r2SCAN+rVV10 gives F substituting for N in Ti2AlN (space group P63/mmc) (1 in 8) a density of states within about 0.4 eV of the Fermi energy of 0.443 states/eV per atom.
hybrid DFT (HSE06) gives the point defect Hf_Nb in tetragonal Nb4N5 (space group No. 87) (6.25% Hf doping) a density of states within about 0.4 eV of the Fermi energy of 0.154 states/eV per atom.
r2SCAN+SOC predicts that the neutral point defect V_Zn in hexagonal Zr2ZnN (space group No. 194) (periodic cell with 32 atoms) has a density of states within about 0.4 eV of the Fermi energy of 0.503 states/eV per atom.
HISS gives orthorhombic Pd5Sn2 (space group No. 72) a density of states within about 0.4 eV of the Fermi energy of 0.275 states/eV per atom.
r2SCAN+SOC predicts that rhombohedral Ir3Zn2 (space group No. 166) has a density of states within about 0.4 eV of the Fermi energy of 0.605 states/eV per atom.
DFT (r2SCAN) gives the point defect S_Se in orthorhombic Sc4Sb3Se (space group No. 25) (1-in-4 replacement) a density of states within about 0.4 eV of the Fermi energy of 0.376 states/eV per atom.
TM gives orthorhombic VSnS3Se (space group No. 46) a density of states within about 0.4 eV of the Fermi energy of 0.475 states/eV per atom, a degree of spin polarisation around E_F of 65.80 % and a largest atomic spin magnetic moment of 1.142 μ_B.
TM gives the neutral point defect V_N in hexagonal TaNbCN (space group No. 186) (periodic cell with 32 atoms) a density of states within about 0.4 eV of the Fermi energy of 0.313 states/eV per atom.
DFT-LDA predicts that triclinic Cs2RbKCd4Sb2As2 (space group No. 1) has a density of states within about 0.4 eV of the Fermi energy of 0.104 states/eV per atom.
HSE12s gives the point defect O_B (next to 5 B and 1 C) in rhombohedral B13C2 (1-in-52 replacement) a density of states within about 0.4 eV of the Fermi energy of 0.119 states/eV per atom.
MS-B86bl predicts that V5Cu (space group C2/m) has a density of states within about 0.4 eV of the Fermi energy of 1.151 states/eV per atom.
DFT (PBEsol) gives the point defect C_N (next to 3 Hf and 3 Sc) in trigonal Sc2HfN3 (space group No. 164) (1-in-12 replacement) a density of states within about 0.4 eV of the Fermi energy of 0.156 states/eV per atom.